Relaxed structures from a DFT study of these cases:
- a bilayer of α-In2Se3-type In2S3 (fourfold side up) on α-In2Se3-type In2S3 (fourfold side down) in AbBcA BaCcB stacking; under a vertical pressure of 1 GPa, sites lettered from the bottom, anions in capitals
- a bilayer of α-In2Se3-type In2S3 (fourfold side up) on α-In2Se3-type In2S3 (fourfold side down) midway between AbBcA BaCcB and AbBcA CbAaC stacking; under a vertical pressure of 1 GPa, sites lettered from the bottom, anions in capitals
- a bilayer of α-In2Se3-type In2S3 (fourfold side up) on α-In2Se3-type In2S3 (fourfold side down) in AbBcA AcBbA stacking; under a vertical pressure of 1 GPa, sites lettered from the bottom, anions in capitals
- a bilayer of α-In2Se3-type In2S3 (fourfold side up) on α-In2Se3-type In2S3 (fourfold side down) sliding from AbBcA BaCcB to AbBcA CbAaC stacking; under a vertical pressure of 1 GPa, sites lettered from the bottom, anions in capitals
- a bilayer of α-In2Se3-type In2S3 (fourfold side up) on α-In2Se3-type In2S3 (fourfold side down) with its upper layer shifted 5/12 of the cell's long diagonal from AbBcA AcBbA stacking; under a vertical pressure of 1 GPa, sites lettered from the bottom, anions in capitals

They can include metastable forms, forms that only their symmetry keeps from distorting, and reference structures, such as a clean host or a free molecule. Many lattices were held, and may come from another functional.

A free-standing sheet (4 In and 6 S atoms), relaxed in r2SCAN+rVV10 under a vertical pressure of 1 GPa:
10
Lattice="3.3495 -1.9338 0 3.3495 1.9338 0 0 0 30" pbc="T T F"
S 0 0 6.887
In 2.233 0 8.023
S 2.233 0 10.401
In 4.466 0 12.019
S 0 0 13.216
S 0 0 16.784
In 4.466 0 17.981
S 2.233 0 19.599
In 2.233 0 21.977
S 0 0 23.113

A free-standing sheet (4 In and 6 S atoms), relaxed in r2SCAN+rVV10 with the layers' lateral shift held under a vertical pressure of 1 GPa:
10
Lattice="3.3495 -1.9338 0 3.3495 1.9338 0 0 0 30" pbc="T T F"
S 0.065 0 7.319
In 2.302 0 8.455
S 2.208 0 10.831
In 4.413 0 12.45
S 6.643 0 13.643
S 2.074 0 16.484
In 6.576 0 17.665
S 3.922 0 19.454
In 2.08 0 21.263
S 6.56 0 22.436

A free-standing sheet (4 In and 6 S atoms), relaxed in r2SCAN+rVV10 under a vertical pressure of 1 GPa:
10
Lattice="3.3495 -1.9338 0 3.3495 1.9338 0 0 0 30" pbc="T T F"
S 0 0 7.263
In 2.233 0 8.398
S 2.233 0 10.776
In 4.466 0 12.394
S 0 0 13.586
S 2.233 0 16.413
In 0 0 17.606
S 4.466 0 19.224
In 4.466 0 21.602
S 2.233 0 22.737

A free-standing sheet (4 In and 6 S atoms), relaxed in r2SCAN+rVV10 with the layers' lateral shift held under a vertical pressure of 1 GPa:
10
Lattice="3.3495 -1.9338 0 3.3495 1.9338 0 0 0 30" pbc="T T F"
S 6.554 0 7.244
In 2.078 0 8.381
S 2.298 0 10.749
In 4.582 0 12.371
S 0.119 0 13.564
S 2.731 0 16.435
In 0.499 0 17.628
S 4.995 0 19.247
In 5.101 0 21.623
S 2.863 0 22.759

A free-standing sheet (4 In and 6 S atoms), relaxed in r2SCAN+rVV10 with the layers' lateral shift held under a vertical pressure of 1 GPa:
10
Lattice="3.3495 -1.9338 0 3.3495 1.9338 0 0 0 30" pbc="T T F"
S 6.688 0 7.194
In 2.221 0 8.33
S 2.235 0 10.708
In 4.473 0 12.326
S 0.013 0 13.521
S 3.362 0 16.479
In 1.124 0 17.674
S 5.585 0 19.292
In 5.571 0 21.67
S 3.338 0 22.806

A free-standing sheet (4 In and 6 S atoms), relaxed in rev-vdW-DF2 under a vertical pressure of 1 GPa:
10
Lattice="3.3693 -1.9453 0 3.3693 1.9453 0 0 0 31" pbc="T T F"
S 0 0 7.365
In 2.246 0 8.518
S 2.246 0 10.918
In 4.492 0 12.531
S 0 0 13.748
S 0 0 17.252
In 4.492 0 18.469
S 2.246 0 20.082
In 2.246 0 22.482
S 0 0 23.635

A free-standing sheet (4 In and 6 S atoms), relaxed in rev-vdW-DF2 with the layers' lateral shift held under a vertical pressure of 1 GPa:
10
Lattice="3.3693 -1.9453 0 3.3693 1.9453 0 0 0 31" pbc="T T F"
S 0.069 0 7.816
In 2.319 0 8.969
S 2.22 0 11.367
In 4.437 0 12.98
S 6.679 0 14.194
S 2.09 0 16.933
In 6.62 0 18.136
S 3.941 0 19.93
In 2.09 0 21.743
S 6.598 0 22.932

A free-standing sheet (4 In and 6 S atoms), relaxed in rev-vdW-DF2 under a vertical pressure of 1 GPa:
10
Lattice="3.3693 -1.9453 0 3.3693 1.9453 0 0 0 31" pbc="T T F"
S 0 0 7.75
In 2.246 0 8.903
S 2.246 0 11.303
In 4.492 0 12.915
S 0 0 14.129
S 2.246 0 16.87
In 0 0 18.085
S 4.492 0 19.697
In 4.492 0 22.097
S 2.246 0 23.251

A free-standing sheet (4 In and 6 S atoms), relaxed in rev-vdW-DF2 with the layers' lateral shift held under a vertical pressure of 1 GPa:
10
Lattice="3.3693 -1.9453 0 3.3693 1.9453 0 0 0 31" pbc="T T F"
S 6.59 0 7.739
In 2.089 0 8.893
S 2.31 0 11.283
In 4.612 0 12.9
S 0.123 0 14.114
S 2.738 0 16.885
In 0.493 0 18.1
S 5.02 0 19.713
In 5.143 0 22.11
S 2.891 0 23.264

A free-standing sheet (4 In and 6 S atoms), relaxed in rev-vdW-DF2 with the layers' lateral shift held under a vertical pressure of 1 GPa:
10
Lattice="3.3693 -1.9453 0 3.3693 1.9453 0 0 0 31" pbc="T T F"
S 6.722 0 7.681
In 2.228 0 8.835
S 2.251 0 11.235
In 4.504 0 12.847
S 0.018 0 14.063
S 3.387 0 16.937
In 1.135 0 18.153
S 5.62 0 19.765
In 5.598 0 22.165
S 3.352 0 23.319

A free-standing sheet (4 In and 6 S atoms), relaxed in optB86b-vdW under a vertical pressure of 1 GPa:
10
Lattice="3.3621 -1.9411 0 3.3621 1.9411 0 0 0 31" pbc="T T F"
S 0 0 7.364
In 2.241 0 8.521
S 2.241 0 10.918
In 4.483 0 12.531
S 0 0 13.751
S 0 0 17.249
In 4.483 0 18.469
S 2.241 0 20.082
In 2.241 0 22.479
S 0 0 23.636

A free-standing sheet (4 In and 6 S atoms), relaxed in optB86b-vdW with the layers' lateral shift held under a vertical pressure of 1 GPa:
10
Lattice="3.3621 -1.9411 0 3.3621 1.9411 0 0 0 31" pbc="T T F"
S 0.072 0 7.81
In 2.318 0 8.967
S 2.212 0 11.363
In 4.425 0 12.976
S 6.663 0 14.193
S 2.087 0 16.938
In 6.605 0 18.143
S 3.943 0 19.934
In 2.08 0 21.741
S 6.578 0 22.934

A free-standing sheet (4 In and 6 S atoms), relaxed in optB86b-vdW under a vertical pressure of 1 GPa:
10
Lattice="3.3621 -1.9411 0 3.3621 1.9411 0 0 0 31" pbc="T T F"
S 0 0 7.745
In 2.241 0 8.902
S 2.241 0 11.299
In 4.483 0 12.912
S 0 0 14.128
S 2.241 0 16.871
In 0 0 18.089
S 4.483 0 19.701
In 4.483 0 22.099
S 2.241 0 23.256

A free-standing sheet (4 In and 6 S atoms), relaxed in optB86b-vdW with the layers' lateral shift held under a vertical pressure of 1 GPa:
10
Lattice="3.3621 -1.9411 0 3.3621 1.9411 0 0 0 31" pbc="T T F"
S 6.532 0 7.74
In 2.037 0 8.898
S 2.332 0 11.279
In 4.635 0 12.898
S 0.154 0 14.114
S 2.735 0 16.883
In 0.495 0 18.1
S 5.009 0 19.713
In 5.129 0 22.109
S 2.883 0 23.266

A free-standing sheet (4 In and 6 S atoms), relaxed in optB86b-vdW with the layers' lateral shift held under a vertical pressure of 1 GPa:
10
Lattice="3.3621 -1.9411 0 3.3621 1.9411 0 0 0 31" pbc="T T F"
S 6.707 0 7.677
In 2.223 0 8.834
S 2.247 0 11.232
In 4.495 0 12.845
S 0.018 0 14.063
S 3.38 0 16.937
In 1.133 0 18.155
S 5.609 0 19.768
In 5.585 0 22.166
S 3.344 0 23.323

A free-standing sheet (4 In and 6 S atoms), relaxed in LDA under a vertical pressure of 1 GPa:
10
Lattice="3.3121 -1.9122 0 3.3121 1.9122 0 0 0 30" pbc="T T F"
S 0 0 6.994
In 2.208 0 8.133
S 2.208 0 10.499
In 4.416 0 12.079
S 0 0 13.283
S 0 0 16.717
In 4.416 0 17.921
S 2.208 0 19.501
In 2.208 0 21.867
S 0 0 23.006

A free-standing sheet (4 In and 6 S atoms), relaxed in LDA with the layers' lateral shift held under a vertical pressure of 1 GPa:
10
Lattice="3.3121 -1.9122 0 3.3121 1.9122 0 0 0 30" pbc="T T F"
S 0.066 0 7.465
In 2.277 0 8.604
S 2.182 0 10.97
In 4.363 0 12.549
S 6.568 0 13.752
S 2.07 0 16.381
In 6.519 0 17.57
S 3.894 0 19.333
In 2.032 0 21.101
S 6.462 0 22.275

A free-standing sheet (4 In and 6 S atoms), relaxed in LDA under a vertical pressure of 1 GPa:
10
Lattice="3.3121 -1.9122 0 3.3121 1.9122 0 0 0 30" pbc="T T F"
S 0 0 7.399
In 2.208 0 8.539
S 2.208 0 10.906
In 4.416 0 12.484
S 0 0 13.687
S 2.208 0 16.312
In 0 0 17.517
S 4.416 0 19.094
In 4.416 0 21.462
S 2.208 0 22.601

A free-standing sheet (4 In and 6 S atoms), relaxed in LDA with the layers' lateral shift held under a vertical pressure of 1 GPa:
10
Lattice="3.3121 -1.9122 0 3.3121 1.9122 0 0 0 30" pbc="T T F"
S 6.482 0 7.383
In 2.058 0 8.523
S 2.273 0 10.881
In 4.528 0 12.462
S 0.116 0 13.666
S 2.7 0 16.332
In 0.493 0 17.537
S 4.937 0 19.115
In 5.046 0 21.481
S 2.833 0 22.62

A free-standing sheet (4 In and 6 S atoms), relaxed in LDA with the layers' lateral shift held under a vertical pressure of 1 GPa:
10
Lattice="3.3121 -1.9122 0 3.3121 1.9122 0 0 0 30" pbc="T T F"
S 6.591 0 7.328
In 2.173 0 8.468
S 2.22 0 10.835
In 4.441 0 12.413
S 0.031 0 13.618
S 3.343 0 16.382
In 1.129 0 17.587
S 5.533 0 19.165
In 5.485 0 21.532
S 3.279 0 22.672

A free-standing sheet (4 In and 6 S atoms), relaxed in r2SCAN+rVV10 with the layers' lateral shift held under a vertical pressure of 1 GPa:
10
Lattice="3.3495 -1.9338 0 3.3495 1.9338 0 0 0 30" pbc="T T F"
S 3.349 1.773 7.18
In 2.232 -0.172 8.317
S 2.227 0.065 10.684
In 4.467 0.132 12.307
S 3.356 -1.798 13.501
S 3.356 0.348 16.499
In 1.117 0.351 17.693
S 5.577 0.418 19.316
In 2.232 -1.279 21.683
S 3.349 0.645 22.82
